compound	space group	case	theory	remark	result
Mn2CoGa	F-43m	-	WC	doubtful: the run may have ended in a false, metastable or unconverged electronic or spin state	density of states N(E) averaged over approximately EF ± 0.2 eV 1.122 states/eV per atom; avg. Fermi velocity vF 2.174 10⁵ m/s; spin polarisation near the Fermi level -42.90 %; maximum spin magnetic moment on a single atom 3.107 μ_B
LaAg2Al2	I4/mmm	ε_biax = +1.5% in the (110) plane, all other strains zero	r2SCAN+SOC	-	density of states N(E) averaged over approximately EF ± 0.2 eV 0.581 states/eV per atom; energy difference ΔE with respect to the unstrained lattice 5.323 meV atom⁻¹; average in-plane stress (σxx + σyy)/2 (tensile > 0) 2.504 GPa